Computed values

## Li₂HCl (10-10) surface (R-3m, no. 166), thickness t = 3.8 Å
r2SCAN results
electron affinity: 2.00 eV

## D019 Ti₃Ga (0001) surface (P6₃/mmc, no. 194), thickness t = 16.1 Å
PBEsol results
electron work function: 4.18 eV

## CsTlI2Br (P4/mmm)
MACE-MPA-0 (machine-learned potential) results
remark: doubtful: the cell and its end members may not have kept one structure
ΔH_mix relative to CsTlBr₃ (Pm-3m) and CsTlI₃ (Pm-3m): 1.043 meV/atom

## cubic SrF2 (Fm-3m), (110) surface, 10.2 Å film
PBE results
electron affinity: 0.94 eV

## aluminum monoselenide (C2/m, no. 12)
PBEsol+D3(BJ) results
hole eff. mass (directional harmonic avg.): 0.444 mₑ

## TaV₂S₆, two-dimensional crystal
PBEsol results
density of states within about 0.4 eV of the Fermi energy: 0.619 states/eV per atom
spin polarization around the Fermi energy: -3.86 %
maximum local spin moment: 0.496 μ_B

## Sb₂SSeI₂ (P2₁/m, no. 11)
PET-OMat-S+D3(BJ) (machine-learned potential) results
modulus of rigidity (Hill average): 11.45 GPa
Young's modulus (Voigt–Reuss–Hill average): 29.01 GPa

## β-gallium(III) oxide (100) surface (C2/m, no. 12), thickness t = 6.0 Å
PBE results
ionization energy: 7.04 eV